Computed values

- MnP-type VAs in Pnma, (0 0 1) facet, film 9.4 angstroms in thickness: GGA-PBE work function 4.6 eV
- GaAs: GGA-PBE lattice parameter along the a axis 5.746 angstrom, theoretical density 5.065 g/cm^3, average distance from each atom to its closest neighbor 2.488 angstrom, average distance d_avg from As to the 4 nearest atoms 2.488 angstrom [observed: a = 5.653 Å (zincblende, table headed low temperature), density 5.32 g/cm³ (zincblende, 300 K)]